Simulation summary

crystal & system & functional & remark & shift of the vacuum level by the adsorbate (relative to the adsorbate-free surface) [eV] \\
\hline
clean β-Si$_{3}$N$_{4}$(0001) surface & intact adsorbed ZrCp(NMe2)3, surface coverage 0.67 nm⁻² & r²SCAN on r²SCAN+rVV10 geometries & the surface is metastable, as it has a lower form; partly dissociated, with a bond stretched by over 18% & -0.62 \\
F-covered AlN(0001) (3 F per 4 topmost Al) & intact adsorbed HBr, surface coverage 1.00 nm⁻² & r²SCAN on r²SCAN+rVV10 geometries & the slab has an unscreened polarization field; at best metastable, as a reacted form is lower; a bond of the surface opens & 0.61 \\
bare Si0.5Ge0.5(100), with buckled dimers (p(2×2)) & intact adsorbed SiMe3(NHSiMe3), coverage 0.82 per nm² & r²SCAN on r²SCAN+rVV10 geometries & one random arrangement of the alloy & -1.39 \\
fluorine-terminated m-HfO$_{2}$(001) with a bridging F density of 7.6 nm⁻² & intact adsorbed GeH4, surface coverage 0.95 nm⁻² & r²SCAN on r²SCAN+rVV10 geometries & one of several forms of this termination; the surface is metastable, as it has a lower form & -0.46 \\
pristine ($\bar{1}$11) facet of m-ZrO$_{2}$ & reacted SiH3Cl (split into SiH3 (on O) and Cl (on Zr)), surface coverage 0.75 nm⁻² & r²SCAN on r²SCAN+rVV10 geometries & other products may be lower & 0.16 \\
Ge(100)(2×1) with 0.5 ML OH and 0.5 ML H paired on each dimer, with OH confined to one side of the row & reacted Hf(NMe2)4 (turned into C8H26HfN4O (with H2O from the slab, on Ge and O)), surface coverage 0.78 nm⁻² & r²SCAN on r²SCAN+rVV10 geometries & other products may be lower & -0.35 \\
bare amorphous Al2O3 & reacted ZnEt2 (split into C2H5Zn (on O) and C2H5 (on Al)), coverage 0.90 per nm² & r²SCAN on r²SCAN+rVV10 geometries & one small patch, and a learned potential made the glass; other products may be lower & -0.41 \\
amorphous SiO2 with 4.1 OH per nm² & adsorbed product of the step O-H* + O-TiI3* → (O)2TiI2* + HI (earlier: TiI4 binds at O-H and loses I as HI), coverage 0.69 per nm² & r²SCAN on r²SCAN+rVV10 geometries & one small patch, and a learned potential made the glass; the surface is metastable, as it has a lower form; the product may have lower forms & 0.05 \\
Si(111), with one F on each top Si atom & reacted ZrCl4 (split into Cl3FZr (with F from the slab, on F) and Cl (on Si)), coverage 0.87 per nm² & r²SCAN on r²SCAN+rVV10 geometries & an idealized termination; other products may be lower & -0.08 \\
clean (10$\bar{1}$0)-oriented GaN surface & reacted Si2H6 (split into H4Si2 (on N) and 2 × H (on Ga)), surface coverage 1.01 nm⁻² & r²SCAN on r²SCAN+rVV10 geometries & other products may be lower & -0.21 \\
amorphous Si2N2O with 1.7 NH2, 3.4 OH and 3.4 NH per nm² & intact adsorbed hexafluoroacetylacetone (enol), coverage 0.85 per nm² & r²SCAN on r²SCAN+rVV10 geometries & one small patch, and a learned potential made the glass; the surface is metastable, as it has a lower form; at best metastable, as a reacted form is lower & 0.33 \\
clean (110)-oriented InP surface & intact adsorbed Hf(NMe2)4, surface coverage 0.68 nm⁻² & r²SCAN on r²SCAN+rVV10 geometries & - & -0.97 \\
bare GaAs(110) & intact adsorbed GaMe3, coverage 0.74 per nm² & r²SCAN on r²SCAN+rVV10 geometries & at best metastable, as a reacted form is lower & -0.03 \\
hydroxylated hexagonal La$_{2}$O$_{3}$(0001) surface at a coverage of 10.0 OH nm⁻² & adsorbed product of the step O-H* + O-AlMe2* → (O)2AlMe* + CH4 (earlier: AlMe3 monomer binds at O-H and loses Me as CH4), surface coverage 0.83 nm⁻² & r²SCAN on r²SCAN+rVV10 geometries & one of several forms of this termination; the surface is metastable, as it has a lower form; the product may have lower forms & 0.57 \\